{"formula": "gaseous Al(N(CH3)2)3", "case": "10 Pa in 100 Pa of N2", "xc": "unimolecular rate theory on CCSD(T)//PBE0-D3(BJ)", "remark": "the same calculation in ωB97M-V missed its lab check on main-group rates; the vapour is mostly oligomers, which may decompose faster; faster routes may be missing", "log10 of the total one-step unimolecular decomposition rate by way of monomers in s⁻¹ (100 °C)": -19.3, "log10 of the total one-step unimolecular decomposition rate by way of monomers in s⁻¹ (200 °C)": -10.8, "log10 of the total one-step unimolecular decomposition rate by way of monomers in s⁻¹ (300 °C)": -5.3, "log10 of the total one-step unimolecular decomposition rate by way of monomers in s⁻¹ (400 °C)": -1.4, "temperature at which the total one-step unimolecular decomposition rate by way of monomers reaches 0.01 s⁻¹ [°C]": 385}